Computed values

| formula | system | theory | remark | C_Q (e²qQ/h) of ⁷¹Ga [MHz] |
|---|---|---|---|---|
| a-InGaZnO4 model prepared by cooling at 3 K/ps | Ga atom (bonded to 5 O at 1.83 to 2.31 Å), quenched, defect-free, sample ID 1 | LAK on r2SCAN geometries | such values missed their lab check; a learned potential made the glass | 16.3 |